We ran PBEsol+SOC on a (100) film of Ir4Al (about 9 Å thick ({310} on the underlying cubic axes), with Co for the outermost Ir) and found that its computed band gap is 0.00 eV.
We ran MS-B86bl on Re substituting for Mo in MoCoNi2Si5 (I-4m2) (1 in 5) and found that its density of states within about 0.4 eV of the Fermi level is 0.429 states/eV per atom.
When the (100) surface of CaIrFeGe2 (I-4m2) (8.1 Å film) is calculated with DFT-HSE06, the density of states within about 0.2 eV of the Fermi level is 0.307 states/eV per atom, the spin polarisation near the Fermi level is 23.82 % and the largest spin moment on one atom is 3.016 μB.
We ran DFT-PBEsol on a (101) film of Ta5W4Zn (about 13 Å thick ({510} on the underlying cubic axes)) and found that its density of states within about 0.2 eV of the Fermi level is 0.682 states/eV per atom.
We ran DFT-PBEsol on the (010) facet of LaCuO3 (Ama2, orthorhombic) (slab thickness = 19.0 Å) and found that its surface energy is 0.99 J/m².
When a (001) surface slab of WCr (≈12 Å thick, W → V substitution at the outermost W sites) is calculated with DFT-PBEsol (remark: doubtful), the mean distance to the nearest neighbour is 2.518 Å, the height between the outermost atoms is 9.941 Å and the distance from a replaced site to the nearest atom of the rest of the film is 2.468 Å.
When a 2D slab of HgPH3 (P21/m, monoclinic) (1-layer slab) is calculated with rVV10, the ionization potential is 5.75 eV.
When YGa5Al (P4/mmm) is calculated with DFT-PBEsol, the density of states within about 0.4 eV of the Fermi level is 0.385 states/eV per atom.